Calculated properties

Q: What does r2SCAN give for MoPt3 (space group P4/mmm, #123)?
A: The shortest Mo–Pt bond length is 2.74 Å and the Pt–Pt nearest-neighbor distance is 2.75 Å.

Q: What does r2SCAN+rVV10 give for Rb2MnSnS4 (space group I-4, #82)?
A: The average manganese spin moment with its induced spin polarisation included is 5 μB.

Task: estimate the r2SCAN+rVV10 result for C12H17NO4 (space group P-1).
Answer: effective electron mass at 19° to the [110] direction 4.4 m0, effective electron mass at 15° to the [1−10] direction 12 m0 and electron m* at 4° relative to the a–b plane normal 46 m0

Task: estimate the r2SCAN+rVV10 result for In2GaF5 (space group C2/c, #15).
Answer: Pugh ratio (K/G) 2.81, compressional wave velocity 2.51 km s⁻¹, transverse elastic wave velocity vt 1.23 km s⁻¹, vm 1.38 km s⁻¹, Debye temperature (ΘD) 162 K and κ_min 0.43 W m⁻¹ K⁻¹

Q: What does r2SCAN give for La2MgIr3P4 (space group P-4m2, #115)?
A: The C_abs/V of a small sphere in water (400–700 nm) is 16 μm²/μm³ and the C_abs/V of a small sphere in water (700–1350 nm) is 8.8 μm²/μm³.

Q: What does r2SCAN give for SrPbHgO2Cl2 (space group Cm, #8)?
A: The Pugh ratio (K/G) is 2.69, the compressional wave velocity is 3.16 km s⁻¹, the transverse elastic wave velocity vt is 1.57 km s⁻¹, the vm is 1.77 km s⁻¹, the Debye temperature (ΘD) is 188 K and the κ_min is 0.45 W m⁻¹ K⁻¹.

Q: What does r2SCAN+rVV10 give for La3MgO (space group Cmmm, #65)?
A: The V/N is 27.0 A^3/atom.

Task: estimate the HSE06 result for NiInO3 (space group Pnma).
Answer: calculated band gap 0.00 eV